An O atom (bonded to 2 In and 1 Zn; to 3 In and 1 Zn without the defect; 2.57 Å from the defect) at an O vacancy holding one H (charge -1; as H on metal; the missing O was bonded to 2 In and 1 Ga; nearest metals Ga at 1.9 Å, In at 2.2 Å, In at 2.5 Å, In at 3.5 Å and In at 3.7 Å) in amorphous In-Ga-Zn oxide (In:Ga:Zn = 3:1:1) was studied in r2SCAN meta-GGA (remark: not checked against measurements; a learned potential made the glass; it may ionize in a larger cell; metals trap two of the electrons, and in HSE06 such forms are almost never as stable as charge +1; without the cell's charged background, about 0.2 eV higher per unit of positive charge; with the core hole its sign may differ), where its ΔE_B(O 1s, initial state) with respect to the pristine-film O average equals -0.62 eV and its initial-state ΔBE(O 1s) vs. the same atom without the defect equals -0.21 eV. An O atom (bonded to 1 In, 1 Ga and 1 Zn; 3.19 Å from the defect) at interstitial H (charge -1; as H on metal; nearest metals Zn at 1.6 Å, Zn at 1.8 Å, Ga at 2.6 Å, Zn at 2.7 Å and In at 3.2 Å) in InGaZnO₄ (amorphous) was studied in r2SCAN meta-GGA (remark: not checked against measurements; a learned potential made the glass; usually not the lowest form at this charge; without the cell's charged background, about 0.2 eV higher per unit of positive charge; with the core hole its sign may differ), where its ΔE_B(O 1s, initial state) with respect to the pristine-film O average equals -0.22 eV and its initial-state ΔBE(O 1s) vs. the same atom without the defect equals -0.15 eV. An O atom (of a hydroxyl; neighbours Ga at 1.96 Å (which has 4 O), Ga at 2.20 Å (5 O), In at 2.37 Å (5 O); H at 0.976 Å; 0.98 Å from the defect) at interstitial H (charge -1; as a hydroxyl; nearest metals Ga at 2.5 Å, Ga at 2.6 Å, In at 2.8 Å, Ga at 3.1 Å and Ga at 3.1 Å) in amorphous phase of In-Ga-Zn-O with 2:1:1 cation stoichiometry was studied in r2SCAN meta-GGA (remark: not checked against measurements; a learned potential made the glass; it may ionize in a larger cell; metals trap two of the electrons, and in HSE06 such forms are almost never as stable as charge +1; includes a lasting rearrangement of the glass; without the cell's charged background, about 0.2 eV higher per unit of positive charge; with the core hole its sign may differ), where its ΔE_B(O 1s, initial state) with respect to the pristine-film O average equals 0.92 eV and its initial-state ΔBE(O 1s) vs. the same atom without the defect equals 0.96 eV. Within r2SCAN meta-GGA, interstitial H (charge +1) in amorphous phase of In-Ga-Zn-O with 2:2:1 cation stoichiometry (remark: not checked against measurements; a learned potential made the glass; without the cell's charged background, about 0.2 eV higher per unit of positive charge; with the core hole its sign may differ; some sites include a lasting rearrangement of the glass) is found to have an initial-state O 1s core-level shift (CLS) in binding energy versus the same atoms in the pristine host, averaged first over non-OH O within a 4 Å radius of the defect and then over 32 defect sites of 0.09 eV, a defect-induced change in the average initial-state 1s binding energy of the same non-hydroxyl oxygen atoms within 4 Å of the defect (minimum across 32 sites) of -0.10 eV and a highest of 32 per-site averages of the initial-state O 1s XPS binding energy shift for non-hydroxyl oxygen within 4 Å of the defect, with respect to the same atoms in its absence of 0.24 eV. An O atom (bonded to 4 In; 3.51 Å from the defect) at interstitial H (charge -1; as H on metal; nearest metals In at 1.8 Å, In at 2.2 Å, In at 2.8 Å, In at 3.4 Å and In at 3.5 Å) in amorphous In2O3 was studied in r2SCAN meta-GGA (remark: not checked against measurements; a learned potential made the glass; usually not the lowest form at this charge; without the cell's charged background, about 0.2 eV higher per unit of positive charge; with the core hole its sign may differ), where its ΔE_B(O 1s, initial state) with respect to the pristine-film O average equals -0.37 eV and its initial-state ΔBE(O 1s) vs. the same atom without the defect equals -0.01 eV. An O atom (bonded to 1 Ga and 2 Zn; to 1 In, 1 Ga and 2 Zn without the defect; 3.22 Å from the defect) at an O vacancy (charge 0; the missing O was bonded to 3 In and 1 Zn; nearest metals In at 1.8 Å, Zn at 1.8 Å, In at 2.2 Å, In at 2.9 Å and Zn at 3.7 Å) in amorphous In-Ga-Zn oxide (In:Ga:Zn = 1:1:2) was studied in r2SCAN meta-GGA (remark: not checked against measurements; a learned potential made the glass; with the core hole its sign may differ), where its ΔE_B(O 1s, initial state) with respect to the pristine-film O average equals -0.13 eV and its initial-state ΔBE(O 1s) vs. the same atom without the defect equals -0.40 eV. An O atom (bonded to 2 In and 1 Zn; to 2 In and 2 Zn without the defect; 3.82 Å from the defect) at interstitial H (charge +1; as a hydroxyl; nearest metals In at 2.5 Å, In at 2.7 Å, In at 2.7 Å, Zn at 2.8 Å and Zn at 3.0 Å) in amorphous phase of In-Ga-Zn-O with 5:1:6 cation stoichiometry was studied in r2SCAN meta-GGA (remark: not checked against measurements; a learned potential made the glass; without the cell's charged background, about 0.2 eV higher per unit of positive charge; with the core hole its sign may differ), where its ΔE_B(O 1s, initial state) with respect to the pristine-film O average equals -0.09 eV and its initial-state ΔBE(O 1s) vs. the same atom without the defect equals 0.07 eV. Within r2SCAN meta-GGA, an O atom (bonded to 4 Zn; 3.07 Å from the defect) at interstitial H (charge -1; as H on metal; nearest metals Zn at 1.7 Å, Zn at 1.8 Å, Zn at 2.6 Å, Zn at 3.3 Å and Zn at 3.3 Å) in a-GaZnO (Ga:Zn = 1:5) (remark: not checked against measurements; a learned potential made the glass; usually not the lowest form at this charge; without the cell's charged background, about 0.2 eV higher per unit of positive charge; with the core hole its sign may differ) is found to have a ΔE_B(O 1s, initial state) with respect to the pristine-film O average of 0.08 eV and an initial-state ΔBE(O 1s) vs. the same atom without the defect of -0.09 eV. An O atom (bonded to 2 In and 2 Zn; 3.14 Å from the defect) at an O vacancy (charge 0; the missing O was bonded to 2 In and 2 Zn; nearest metals In at 2.0 Å, In at 2.2 Å, Zn at 2.6 Å, Zn at 3.1 Å and In at 3.7 Å) in amorphous phase of In-Ga-Zn-O with 2:1:2 cation stoichiometry was studied in r2SCAN meta-GGA (remark: not checked against measurements; a learned potential made the glass; it may ionize in a larger cell; with the core hole its sign may differ), where its ΔE_B(O 1s, initial state) with respect to the pristine-film O average equals 0.35 eV and its initial-state ΔBE(O 1s) vs. the same atom without the defect equals 0.29 eV. An O atom (bonded to 3 In and 1 Zn; 3.30 Å from the defect) at interstitial H (charge +1; as a hydroxyl; nearest metals In at 2.6 Å, In at 2.7 Å, In at 2.8 Å, Ga at 2.8 Å and In at 2.9 Å) in amorphous phase of In-Ga-Zn-O with 3:1:2 cation stoichiometry was studied in r2SCAN meta-GGA (remark: not checked against measurements; a learned potential made the glass; without the cell's charged background, about 0.2 eV higher per unit of positive charge; with the core hole its sign may differ), where its ΔE_B(O 1s, initial state) with respect to the pristine-film O average equals 0.09 eV and its initial-state ΔBE(O 1s) vs. the same atom without the defect equals 0.36 eV. An O atom (bonded to 1 In and 2 Ga; 2.44 Å from the defect) at an O vacancy holding one H (charge -1; as H on metal; the missing O was bonded to 1 In and 3 Ga; nearest metals Ga at 1.8 Å, Ga at 2.2 Å, In at 2.2 Å, Ga at 2.4 Å and Ga at 3.0 Å) in amorphous phase of In-Ga-Zn-O with 1:3:2 cation stoichiometry was studied in r2SCAN meta-GGA (remark: not checked against measurements; a learned potential made the glass; metals trap two of the electrons, and in HSE06 such forms are almost never as stable as charge +1; includes a lasting rearrangement of the glass; without the cell's charged background, about 0.2 eV higher per unit of positive charge; with the core hole its sign may differ), where its ΔE_B(O 1s, initial state) with respect to the pristine-film O average equals 0.30 eV and its initial-state ΔBE(O 1s) vs. the same atom without the defect equals 0.08 eV. Within r2SCAN meta-GGA, an O atom (bonded to 1 In and 2 Ga; 3.44 Å from the defect) (the lower in shift of 2 such) at an O vacancy (charge +2; the missing O was bonded to 1 In and 2 Ga; nearest metals Ga at 1.7 Å, Ga at 1.9 Å, In at 2.2 Å, In at 3.2 Å and Ga at 3.5 Å) in a-InGaO (In:Ga = 1:2) (remark: not checked against measurements; a learned potential made the glass; without the cell's charged background, about 0.2 eV higher per unit of positive charge; with the core hole its sign may differ) is found to have a ΔE_B(O 1s, initial state) with respect to the pristine-film O average of -0.35 eV and an initial-state ΔBE(O 1s) vs. the same atom without the defect of 0.18 eV.